First-principles data

With DFT-r2SCAN, we obtain for Ta2MoWC2 [P3m1] a density of states within about 0.2 eV of the Fermi level of 0.367 states/eV per atom, a Drude plasma energy (mean over directions) of 5.377 eV, a Drude plasma energy (in the basal plane) of 5.313 eV, a Drude plasma energy (along c) of 5.501 eV, a resistivity times mean free path, ρλ (mean over directions) of 11.24 10⁻¹⁶ Ω m² and a resistivity times mean free path, ρλ (in the basal plane) of 11.12 10⁻¹⁶ Ω m².